r2SCAN run on CoTiB glass (atomic ratio Co:Ti:B = 75:5:20) (remark: a learned potential made the glass; this method failed its lab check) finished: vibrational thermal conductivity at 300 K = 0.93 W/m-K
r2SCAN run on FeHfSi glass (atomic ratio Fe:Hf:Si = 73:15:12) (remark: a learned potential made the glass; some cells are partly ordered; this method failed its lab check) finished: vibrational thermal conductivity at 300 K = 0.59 W/m-K
r2SCAN run on amorphous Fe68B16Ni12Mo2Si2 (remark: a learned potential made the glass; this method failed its lab check) finished: vibrational thermal conductivity at 300 K = 0.88 W/m-K
r2SCAN run on FeCoB glass (atomic ratio Fe:Co:B = 62:19:19) (remark: a learned potential made the glass; this method failed its lab check) finished: vibrational thermal conductivity at 300 K = 0.93 W/m-K
r2SCAN run on CoZrB glass (atomic ratio Co:Zr:B = 71:7:22) (remark: a learned potential made the glass; this method failed its lab check) finished: vibrational thermal conductivity at 300 K = 0.85 W/m-K
r2SCAN run on amorphous Co57Ni27B16 (remark: a learned potential made the glass; some cells are partly ordered; this method failed its lab check) finished: vibrational thermal conductivity at 300 K = 0.93 W/m-K
r2SCAN run on CoZrTa glass (atomic ratio Co:Zr:Ta = 83:10:7) (remark: a learned potential made the glass; some cells are partly ordered; this method failed its lab check) finished: vibrational thermal conductivity at 300 K = 0.79 W/m-K
r2SCAN run on FeCoP glass (atomic ratio Fe:Co:P = 72:18:10) (remark: a learned potential made the glass; some cells are partly ordered; this method failed its lab check) finished: vibrational thermal conductivity at 300 K = 0.94 W/m-K